DFT results

crystal  space group  case  theory  lowest optical-branch frequency at the BZ center (negative for an imaginary mode) [cm-1]
Cd3Pd  Pm-3m  -  MACE-MPA-0 (machine-learned potential)  83.12
zinc-blende GaAs  -  +1.6% uniaxial strain along [110]  SevenNet-0 (machine-learned potential)  214.4
GaAuScY  F-43m  -  PET-OMat-S (machine-learned potential)  38.04
As3Sb  Pm  -  PET-OMAD-S (machine-learned potential)  74.60